{"formula": "a-GeO2", "case": "reaction Ge-O + HBr → Ge-Br + H-O of one molecule with one Ge-O bond, at one 1.74 Å bond picked as typical, with the attacked Ge bonded to 4 O, and the leaving O to 2 Ge at an angle of 127° to the bond", "xc": "transition-state theory on r2SCAN+rVV10", "remark": "not checked against measurements; a learned potential made the glass; rough, as the saddle's unstable mode wasn't resolved; the attacked bond doesn't fully break; a higher saddle may lie on the way; no tunnelling or back reaction", "log10 prefactor (s⁻¹, incl. ZPE term, 900 °C)": 10.2}
{"formula": "Ga2O3(010) (β phase, clean surface)", "case": "band of the rock of CH3 bonded to Si (mixed with the antisymmetric Si-C stretch of CH3 bonded to Si; the 3rd highest in wavenumber of 3 such; 2 modes per cell) at the reacting site after the step SiMe3(NMe2) → SiMe3* + NMe2*, 1.4 nm² cell", "xc": "r2SCAN+rVV10", "remark": "not checked against measurements; the product may have lower forms", "IIR per cell (E ⊥ surface) [km/mol]": 1.1}
{"formula": "reaction in which Br2 in water oxidizes the aluminum–nitrogen bond of the AlN model cluster Al(OH)2(H2O)-NH2", "case": "3 further explicit waters, etchant at 1 mol/L, multistep oxidation", "xc": "ωB97M-V/SMD//B3LYP-D4", "remark": "this method missed its lab check; no saddle was found, so a constrained structure stands in for it; includes the metal's uptake of water; the metal may hold too few waters", "TS2 electronic energy referenced to the free reactants (Br-Br bond-breaking step) [kJ/mol]": -50.8}
{"formula": "acid hydrolysis of the Ge–O bond in Ge(OH)3-OSiH3 (a cluster model of SiGe oxide) with aqueous H3O⁺", "case": "2 further explicit waters, etchant at 1 mol/L, associative path", "xc": "LC-ωPBE-D3(BJ)/SMD//B3LYP-D4", "remark": "this method missed its lab check; in ωB97M-V/SMD it lies below a neighboring minimum, so is no barrier from that side; probably too high, as the hydronium must stay beside the bond", "G_rel of the Ge–O bond-forming, H-transfer transition state TS1 (25 °C, zero at separated reactants) [kJ/mol]": 38.9}
{"formula": "bare CaO(100)", "case": "reaction Ca(HCOO)2* + 2 H* (on O) → Ca vacancy holding 2 H + Ca(HCOO)2(g) at a top Ca atom (originally bonded to 5 O), 1.37 nm² cell", "xc": "rev-vdW-DF2//r2SCAN+rVV10", "remark": "not checked against measurements; a state may be metastable", "E_des(etch product) [eV]": 3.68}
{"formula": "Ge4Se3S", "sg": "#2", "case": "N-on-Se substitution, an ordered alloy, on the 2i site with 3 Ge neighbours at a mean 2.56 Å", "xc": "HSE06", "remark": "may be too deep; a lower state may be missing; not checked against measurements", "acceptor level (0/-1) above Ev [eV]": 0.11, "acceptor level (0/-1) below Ec [eV]": 1.35}
{"formula": "4H-SiC(0001), with one OH on each top Si atom", "case": "ordered monolayer of the aminosilane C15H35NOSi (O-H* + R-SiMe2(NMe2) → O-SiMe2R* + HNMe2, R = 11-hydroxyundecyl), 3.05 molecules per nm², 1 per cell", "xc": "r2SCAN+rVV10 on rev-vdW-DF2 geometries", "remark": "not checked against measurements; on the hexagonally stacked one of this polytype's two terraces", "average reaction energy per adsorbate (uncoated surface and gas as reference, negative = favourable) [eV]": -0.99}
{"formula": "Ta2N", "sg": "#162", "case": "Br bound to the Ta vacancy, Br next to 7 Ta and 4 N, including the vacancy's formation, Br taken from Br2 gas, removed Ta referred to the pure element", "xc": "PBEsol on rescaled r2SCAN geometries", "remark": "not checked against measurements", "solution energy E_sol excluding zero-point energy [eV]": 4.11, "solution energy E_sol with r²SCAN ZPE [eV]": 4.14}
{"formula": "inward diffusion of H at the Si-terminated hexagonal MoSi2(10-11) surface", "case": "the most weakly bound atom of an adsorbed layer of 9.8 H atoms/nm² (7 per cell), with the others left on the surface, from its most stable site up to 2.15 Å deep to that 2.15 to 4.3 Å deep, no tunneling", "xc": "RPBE + harmonic transition-state theory on rescaled rev-vdW-DF2 geometries and vibrations", "remark": "not checked against measurements", "log₁₀(k/s⁻¹) at 200 °C": 7.2, "log₁₀(k/s⁻¹) at 300 °C": 8.2, "log₁₀(k/s⁻¹) at 400 °C": 8.9}
{"formula": "zinc-blende GaAs", "case": "Fe interstitial, net spin 4 μB at charge +2 and 3 μB at charge +1, in a metastable form at charge +2", "xc": "r2SCAN", "remark": "one charge would lose its carrier to a band", "ΔQ (+2/+1) [amu^½ Å]": 2.80, "maximum displacement of any atom between the q = +2 and q = +1 geometries [Å]": 0.23}
{"formula": "clean Ti(0001)", "case": "C atom (in C2H6N; bonded to 3 H and N) of reacted SiMe2(NMe2)2 (split into C4H10NSi (on Ti), 2 × H (on Ti) and C2H6N (on Ti)), coverage 0.84 per nm²", "xc": "r2SCAN+rVV10", "remark": "other products may be lower", "d_min(C–H) [Å]": 1.09, "length of the longest carbon–hydrogen bond [Å]": 1.10, "carbon–nitrogen bond length [Å]": 1.47, "height h above the top non-H atom of the adsorbate-free slab [Å]": 2.9}
{"formula": "InP", "sg": "#216", "case": "In-site Cd in the core of the 30° In-core Shockley partial, Burgers vector 1/6⟨112⟩, line along ⟨110⟩, glide plane (111), core structure: glide set, with its core atoms paired along the line, one defect per 16.7 Å of line", "xc": "r2SCAN", "remark": "this method missed its lab check in Si; includes the potential of a charged line, which depends on the cell", "defect–dislocation binding energy (>0 attractive), Fermi level 65% up the band gap, core charge +1, bulk charge -1 [eV]": 0.65, "defect–dislocation interaction energy at defect charge q = -1, with attraction counted as positive [eV]": 0.02}
{"formula": "MgO(111) bearing 13.1 bridging OH per nm²", "case": "band of the rock of CH3 bonded to N (the 2nd highest in wavenumber of 3 such; 3 modes per cell) at the reacting site after the step O-H* + Hf(NMe2)4 → O-Hf(NMe2)3* + HNMe2, 0.9 nm² cell", "xc": "r2SCAN+rVV10", "remark": "such values missed their lab check in r2SCAN+rVV10; the product may have lower forms", "intensity-weighted average harmonic wavenumber [1/cm]": 1148, "ν̃_harm with H replaced by ²H [1/cm]": 924}
{"formula": "c(4×4)β reconstruction of clean AlAs(001)", "case": "neutral Sb atom on As's site, 1.28 nm² cell", "xc": "r2SCAN+rVV10", "remark": "this method missed its lab check", "surface segregation energy relative to the eighth atomic layer (negative when favoured) [eV]": -1.15, "segregation energy from the eighth atomic layer to the second atomic layer (a fourfold site next to two anions) (negative if favourable) [eV]": -0.54, "segregation energy from the eighth atomic layer to the second atomic layer (a threefold site next to one anion) (negative if favourable) [eV]": -0.63, "segregation energy from the eighth atomic layer to the fourth atomic layer (negative if favourable) [eV]": -0.20, "E_seg(8→6) (negative = favourable) [eV]": 0.03}
{"formula": "hexagonal GaN", "case": "Mn-on-Ga substitution, charge +1, spin 3/2, about Cs symmetry, nucleus: Ga with 4 N at 1.93 to 2.01 Å, 3.21 Å from the atom with the most spin", "xc": "r2SCAN on HSE06 geometries", "nuclear quadrupole coupling constant (NQCC) of gallium-69 [MHz]": 18.1, "atomic spin population (Voronoi partitioning) [electrons]": 0.009}
{"formula": "wurtzite-phase ZnO(0001) ALD starting surface with 5.6 bridging hydroxyls (OH) per nm²", "case": "reaction O-GaCl2* + H2O → O-GaCl(OH)* + HCl (co-reactant's ligand exchange; following O-H* + GaCl3 → O-GaCl2* + HCl; the grafted Ga is bonded to one O and one OH of the surface), 1.08 nm² cell", "xc": "r2SCAN+rVV10", "remark": "the polar slab has an unscreened field; the reference surface relaxed to a lower form; the saddle covers only part of the step", "ZPE correction to the activation barrier, relative to the adsorbed state [eV]": -0.02, "ZPE(TS) − ZPE(separated reactants) [eV]": 0.05}
{"formula": "gas-phase ligand exchange Pt(MeCp)(CH3)3 + SiH(CH3)3 → PtH(MeCp)(CH3)2 + Si(CH3)4", "xc": "PW6B95-D3(BJ)//ωB97X-D3(BJ)", "remark": "not checked against measurements", "ΔH_rxn at 298 K [kJ/mol]": -57.0}
{"formula": "β-Si3N4", "case": "Hf–C defect pair (Hf(Si)–C(Si)), charge -3, spin 1/2, about C1 symmetry, nucleus: C with 2 N at 1.38 to 1.42 Å and 1 Si at 1.93 Å, part of the defect and with the most spin", "xc": "HSE06", "¹³C hyperfine A-tensor eigenvalue closest to zero [MHz]": 22.9, "¹³C hyperfine tensor eigenvalue with the second-largest absolute value [MHz]": 23.8, "A(¹³C) principal value (largest in magnitude) [MHz]": 188, "core-polarization correction to the ¹³C Fermi-contact hyperfine coupling [MHz]": -62.8}
{"formula": "elementary step CO2* → CO* + O* on CO-precovered Mo(321) (9.0 CO/nm²)", "case": "1.11 nm² cell", "xc": "optB88-vdW//rev-vdW-DF2", "remark": "the same calculation in rev-vdW-DF2 missed its lab check on clean surfaces' barriers; the surface itself rearranges; the layer rearranges into a lower form than its reference; the layer rearranges into a higher form than its reference, and a lower one may exist; the layer has a lower arrangement that the search missed; the barrier may be far too high, as the path may not begin at the reactant's lowest pose; the search may have missed a lower arrangement of the layer", "reverse activation barrier from the separately adsorbed products [eV]": 1.23}
{"formula": "a-SiOCN containing 11 at.% H (Si40O40N18C10H14 cell)", "case": "reaction Si-C + HBr → Si-Br + H-C of one molecule with one Si-C bond, at one 2.03 Å bond picked for a low transition state, with the attacked Si bonded to 1 O, 1 N and 2 C, and the leaving C to 4 Si at angles of 99°, 115° and 116° to the bond", "xc": "r2SCAN on r2SCAN+rVV10 geometries", "remark": "the same calculation in r2SCAN+rVV10 missed its lab check on reaction energies; the glass is a bond-switching model", "net reaction energy E_rxn (reference: molecule in vacuum and empty glass matrix, negative values favorable) [eV]": 0.30}
{"formula": "α-cristobalite SiO2(101) with 4.9 single silanols per nm²", "case": "etch step (*CH2)(*O)2SiF + CH3F(g) → (*CH2)(*O)SiF2 + *OCH3 (CH3F breaking the Si-O back bond; CH2 in place of one of the site's O neighbours), 1.63 nm² cell", "xc": "r2SCAN+rVV10", "calculated HOMO–LUMO gap of the thin slab before the step, including surface states [eV]": 6.70, "calculated gap between the highest occupied and lowest unoccupied levels of the thin slab at the TS, including surface states [eV]": 2.93, "calculated bandgap of the thin slab with surface states in the adsorbed-product configuration [eV]": 6.24}
{"formula": "exchange reaction GaH(C2H5)2(g) + AlH3(g) → GaH2(C2H5)(g) + AlH2(C2H5)(g)", "xc": "CCSD(T)//ωB97X-D3(BJ)", "remark": "not checked against measurements", "ΔH_rxn at 298 K [kJ/mol]": -1.9}
{"formula": "interstitial hydrogen near the interface between GeO2 and Ge(111)", "case": "5.8 Å into the amorphous GeO2 from interface 1, bonded to 1 O at charge +1, bonded to 1 O at charge -1", "xc": "HSE06", "remark": "one site in one model; the H stays a proton, with its electrons on the stack's own atoms", "net spin moment, q = 0 [μB]": 1, "length of the shortest bond formed by the H atom, with O, charge state 0 [Å]": 0.974, "net atomic charge on the H atom from IAO population analysis, charge state 0 [e]": 0.40, "largest atomic Hirshfeld spin population, on Ge, charge state 0 [μB]": 0.51}
{"formula": "the aqueous cleavage of the Si-O bond of SiF3-OSi(OH)3 (a cluster model of SiO2) by F⁻", "case": "2 further explicit waters, etchant at 1 mol/L, associative path", "xc": "ωB97M-V/SMD//B3LYP-D4", "remark": "this method missed its lab check; in ωB97M-V/SMD it lies below a neighboring minimum, so is no barrier from that side", "Gibbs free energy of the fourth transition state (Si-O bond cleavage) relative to the separated reactants at 25 °C [kJ/mol]": -25.7}